Calculated properties

PBEsol ΔSCF on r2SCAN+rVV10 geometries gives a surface O atom (bonded to 3 Hf, and to O of the adsorbate; 0.7 Å below the adsorbate-free surface's top heavy atom) beside adsorbed atomic O on bare, unpassivated (1̄11) surface of the monoclinic polymorph of HfO₂ (coverage 0.76 × 10¹⁴ cm⁻²) (remark: its lab check passed, but had no case like this; less sure, as electrons probably drifted into a level that the hole pulls down) an O 1s BE (vs. E_vac of the adsorbate-free surface, one-point calibration to experiment) of 538.02 eV and an O 1s CLS relative to the substrate component of 2.37 eV.